| Crystal | Space group | System | Method | Ionization potential (IP) [eV] |
|---|---|---|---|---|
| hexagonal ordered In1.5Al0.5O3(11-20) surface | P-6m2 | 3.4 Å film | r2SCAN+rVV10 | 6.82 |
| K2HgGeSe4 | I-42m | (100) surface, 15.9 Å film | r2SCAN meta-GGA | 5.71 |
| MgCd2Hg2S5 | Imm2 | (100) surface, 4.1 Å film | r2SCAN meta-GGA | 5.95 |
| trigonal Al2Ga2P3As(11-20) surface | P3m1 | 5.8 Å film | DFT (PBEsol) | 5.61 |
| cobaltite (cobalt arsenic sulfide) | - | (010) facet, 11.0 Å film | HSE06 hybrid DFT | 5.52 |
| orthorhombic Zn2MgTe3(110) surface | Cmc21 | 12.8 Å film | HSE06 hybrid DFT | 6.00 |
| zircon-type gadolinium vanadate(100) surface | - | 3.6 Å film | r2SCAN meta-GGA | 7.27 |
| rhombohedral Pb3Mg2S3Se2(11-20) surface | R-3m | 8.0 Å film | EV93 | 4.73 |
| rhombohedral Al4InAsSb4(11-20) surface | R3m | 8.7 Å film | HISS | 5.52 |
| monoclinic AuLiS2(100) surface | C2/m | 13.4 Å film | BLYP | 5.72 |
| trigonal TiWSi2C4(11-20) surface | P3m1 | 6.3 Å film | HSE06 hybrid DFT | 4.51 |
| TiMnO4 | I-4m2 | (100) surface, 3.7 Å film | DFT (PBEsol) | 6.33 |
| monoclinic InSeO3F(010) surface | P21/m | 10.2 Å film | DFT-LDA | 7.30 |
| orthorhombic LaMgNO(100) surface | Pca21 | 5.7 Å film | DFT (PBEsol) | 3.39 |
| beta-lead(IV) oxide(001) surface | P42/mnm | 3.4 Å film | HSE06 hybrid DFT | 9.10 |
| orthorhombic GaCdNO(010) surface | Pca21 | 13.8 Å film | HSE06 hybrid DFT | 5.41 |